First-principles data

r2SCAN on HSE06 geometries gives chromium incorporated on the silicon sublattice in beta-trisilicon tetranitride (charge 0, spin 1, about Cs symmetry, nucleus: N with 2 Si at 1.71 to 1.72 Å and 1 Cr at 1.84 Å, 1.84 Å from the atom with the most spin, mean of 2 alike) a ¹⁴N nuclear quadrupole coupling constant of -1.61 MHz and a Voronoi atomic spin population ρ of 0.032 electrons.